Calculated properties

According to harmonic transition-state theory on RPBE//rev-vdW-DF2, *MoO2F2 → *MoOF2 + *O on NH*-precovered Mo(110), 10.7 NH* nm⁻² (1.12 nm² cell) (remark: the barrier may be too high, as the path starts above the reactants' lowest state; the saddle has no imaginary mode on a rigid slab; the layer rearranges into a higher form than its reference, and a lower one may exist; the saddle is mainly another motion than the bond's breaking; may be too fast, as any rise to the separated fragments isn't counted) has a base-10 logarithm of the reaction probability per incident gas molecule at 300 °C, if not blocked by the layer of -5.1.
At the harmonic transition-state theory on RPBE//rev-vdW-DF2 level, the reaction Ir(MeCp)(chd)* → Ir(MeCp)* + chd* on Ir(211) precovered with 7.7 O per nm² (1.82 nm² cell, chd: 1,3-cyclohexadiene) (remark: the barrier may be far too high, as the path may not begin at the reactant's lowest pose; any barrier to entering the layer is left out; DFT didn't follow the whole path; may be too fast, as any rise to the separated fragments isn't counted) shows a base-10 logarithm of the reaction probability per incident gas molecule at 300 °C, if not blocked by the layer of -16.1.
According to harmonic transition-state theory on rev-vdW-DF2, the surface reaction HCHO* → HCO* + H* over Rh(111) at a Me-amd coverage of 2.5 per nm² (1.57 nm² cell, Me-amd: N,N'-dimethylacetamidinate) (remark: this method missed its lab check on clean surfaces' barriers; any barrier to entering the layer is left out) has a base-10 logarithm of the reaction probability per incident gas molecule at 300 °C, if not blocked by the layer of 0.0.
According to harmonic transition-state theory on RPBE//rev-vdW-DF2, the reaction Ru(C6H6)(tmm)* → Ru(cyclo[CCHCHCHCHCH])(tmm)* + H* on Ru(0001) precovered with 10.1 O per nm² (1.59 nm² cell, tmm: trimethylenemethane) (remark: any barrier to entering the layer is left out; may be too fast, as any rise to the separated fragments isn't counted) has a base-10 logarithm of the reaction probability per incident gas molecule at 300 °C, if not blocked by the layer of -18.3.